DFT results

C14H10In2Cl4O4 [P-1]; vdW-DF3-opt2 (remark: doubtful); conduction-band effective mass: 2.95 m_0
Al2O3 [Pnma]; HSE06; calculated E_g: 5.29 eV; vs lab value: Al2O3 (α (sapphire), R-3c): band gap 8.8 eV